Calculated properties

NbLi3O4 (#13), Cl substitutional on O, at (x, y, z) = (0.26, 0.14, 0.02), Wyckoff 4g by r²SCAN with HSE06 band edges (remark: further charges may be stable) => 0–0 transition energy for hole capture starting from charge state 0 4.04 eV, Franck–Condon shift for hole capture at charge 0 1.21 eV, mean phonon energy of the q → q + 1 hole-capture transition with q = 0 66 meV, lower bound on the Huang–Rhys factor S for hole capture in charge state 0 18.2, classical barrier ΔEb for non-radiative hole capture in the 0 charge state 1.67 eV, luminescence band maximum for radiative capture of a hole by the defect with charge 0 2.84 eV
AlICl6 (#4), Cl vacancy, 2a site (0.2, 0.04, 0.32), in equilibrium with the host's decomposition products by r²SCAN+rVV10 with HSE06 band edges => defect formation energy at the valence band maximum (q = +1) 0.08 eV, defect formation energy at the valence band maximum (q = 0) 1.33 eV, defect formation energy at the valence band maximum (q = -1) 2.59 eV
NaW2O9As (#19), As-on-W antisite defect, at (0.11, 0.11, 0.65), Wyckoff 4a by r²SCAN with HSE06 band edges (remark: further charges may be stable) => number of unpaired electrons in the +2 charge state 1, number of unpaired electrons in the 0 charge state 1, number of unpaired electrons in the -1 charge state 0.00
baddeleyite (ZrO2), pair made of a La substitutional on Zr and a La substitutional on Zr by hybrid DFT (HSE06) (remark: the host may rearrange around La_Zr–La_Zr(+2); shallow levels aren't counted) => most positive stable charge state 2 e